Computed values

According to r2SCAN+rVV10, cubic TbNiSb (110) covered by SiC (110) (F-43m) has a work of separation of 2.60 J/m², a shortest distance across of 2.02 Å and an interface dipole of 1.41 eV.
According to r2SCAN+rVV10 with HSE06 band edges, R-3m Pt2Te3(0001) on Ibam Ba2ZnBi2(110) (remark: this method failed a lab check: a barrier's change between two metals on one substrate) has an electron barrier of 0.49 eV and a hole barrier of -0.46 eV.